Calculated properties

compound; symmetry; functional; remark; ΔEf [eV atom⁻¹]
Pb3C2Ge; P3m1; revTPSS; doubtful: it includes the strain energy of another functional's geometry; 1.18
rhombohedral C2 Ga1 Ta1; R3m; DFT-PBE; -; 0.27